First-principles data

Formula	Symmetry	Theory	Result
VRhIrPt	Pmmm	r²SCAN	EFG V_zz (V) 0.85 ×10²¹ V/m²; asymmetry parameter of the electric field gradient at V 0.84; abs(C_Q) for V 1.06 MHz; V NQR frequency ν_NQR (highest line) 0.210 MHz; EFG V_zz (Rh) 1.65 ×10²¹ V/m²; asymmetry parameter of the electric field gradient at Rh 0.70
Y7Pt2S2	Imm2	r²SCAN	d_NN(Y–Pt) 2.84 Å; d_NN(Y–S) 2.88 Å
Ir2B3	P6_3/mmc	r²SCAN	ε″ (interband, 0.5 eV) 32; ε″ (interband, 0.75 eV) 38; ε″ (interband, 1 eV) 44; ε″ (interband, 1.25 eV) 42; ε″ (interband, 1.5 eV) 26; ε″ (interband, 2 eV) 17
Ca3PtAl3Ge2	P-62m	r²SCAN	mean Bader basin volume V_Bader of Ca 13.3 Å^3; mean Bader basin volume V_Bader of Pt 38.5 Å^3; mean Bader basin volume V_Bader of Al 12.3 Å^3; mean Bader basin volume V_Bader of Ge 33.3 Å^3
Pu2Os3Si	R-3m	r²SCAN	mean net atomic charge of Pu from Bader analysis 1.23 e; mean net atomic charge of Os from Bader analysis -0.88 e; mean net atomic charge of Si from Bader analysis 0.18 e
Li5VO4	P-1	r²SCAN+U	V 3d electron count per atom (filled states) 3.2; VBM-referenced center of mass of the occupied V 3d partial DOS -2.28 eV; O 2p electron count per atom (filled states) 5.3; VBM-referenced center of mass of the occupied O 2p partial DOS -3.54 eV
Cs4In3PuBr12	Im-3m	r²SCAN+rVV10	magnitude of the Pu spin magnetic moment with spin-orbit coupling 4.63 Bohr magnetons; net spin moment with SOC 4.92 μB per formula unit
MgIr2Zn	C2/m	r²SCAN	CIELAB lightness 80; CIE a* 0.00; CIELAB b* -3; C* 3
YRuSi3	I4mm	r²SCAN	elastic constant C11 185 GPa; elastic constant C12 93.8 GPa; elastic constant C13 96.3 GPa; elastic constant C33 229 GPa; elastic constant C44 63.6 GPa; elastic constant C66 60.4 GPa
Lu6NpO12	R-3	r²SCAN	d_NN(Np–O) 2.07 Å; d_NN(Lu–O) 2.16 Å
MgPtAl2	Cmcm	r²SCAN	abs(C_Q) for Al 5.50 MHz; Al NQR frequency ν_NQR (highest line) 1.64 MHz
C13H20O6S	P-1	r²SCAN + spin-orbit coupling	valence-band spin splitting 0.00 meV; valence-band spin-splitting strength α_v 0.00 eV Å; conduction-band spin splitting 0.00 meV; k-linear conduction-band spin-splitting coefficient 0.00 eV Å